DFT results

formula & space group & theory & specific surface energy [J m-2] \\
\hline
Sn$_2$PSe(0001) slab & R-3m, No. 166 & DFT-r2SCAN & 0.22 \\